Calculated properties

Within DFT-r2SCAN, Sc2IrPt4AlB2 in P4/mbm is found to have a magnetization M of 0.00 μ_B/atom.

Within DFT-HSE06, AlBO3 in C2/c is found to have a calculated band gap E_g of 6.93 eV.

Within DFT-r2SCAN, CaFeMgTe3 in Cm is found to have a formation energy per atom of -0.99 eV per atom.

Within r2SCAN+U, F5FeMn in C2/c is found to have a magnetization M of 0.00 μ_B/atom.

Ga2SiO5 in P21/m was studied in DFT-r2SCAN, where its calculated density equals 4.88 g/cm^3, its signed distance to the hull of all other phases (positive above) equals 27 meV atom⁻¹ and its cohesive energy per atom equals 5.48 eV per atom.

BiMoO4 in Pna21 was studied in r2SCAN+U, where its magnetization M equals 0.00 μ_B/atom.

manganese bismuth in P4/nmm was studied in r2SCAN+rVV10, where its magnetization M equals 2.00 μ_B/atom. In experiments on MnBi (P63/mmc), the saturation moment per atom is 1.98 μB (0 K).

Nb2O5Sr in P21 was studied in r2SCAN+rVV10, where its magnetization M equals 0.00 μ_B/atom.

Within r2SCAN+U, CuO3V in Im-3 is found to have a shear modulus G of 108 GPa and an E-modulus of 279 GPa.

Ga4O3 in P21/c was studied in r2SCAN+rVV10, where its formation energy per atom equals -1.51 eV per atom.

Within DFT-r2SCAN, FORh in P21/c is found to have an atomic volume of 11.1 A^3/atom.

Within DFT-HSE06, Cl2Fe2O7P2 in C2 is found to have a formation energy per atom of -1.95 eV per atom.